Task: estimate the PBEsol ΔSCF on r²SCAN+rVV10 geometries result for a Cl atom (in Cl5W; bonded to W, and to Hf of the surface; one of 2 alike) of reacted WCl6 (split into Cl5W (on Hf and O) and Cl (on Hf)) on pristine monoclinic HfO2(-111) (coverage = 0.76/nm2) (remark: not checked against measurements; other products may be lower).
Answer: core-level Cl 2p3/2 binding-energy shift (relative to Cl bonded to W in gaseous WCl6) -1.58 eV

Q: What does ωB97M-V/C-PCM//B3LYP-D4 give for the aqueous cleavage of the Ge-Ge bond of GeH(GeH3)(OH)-GeH3 (a cluster model of germanium) by water (helped by H3PO4) (3 further explicit waters, etchant at 1 mol/L, direct path with no adduct) (remark: this method missed its lab check; the change with temperature is unreliable; ωB97M-V's barriers for Ge and SiGe are far above those from measured etch rates)?
A: The log10 of the Eyring rate per bond in s⁻¹ (80 °C, 1 mol/L of etchant) is -13.4 and the log10 of the Eyring rate per bond in s⁻¹ (160 °C, 1 mol/L of etchant) is -10.5.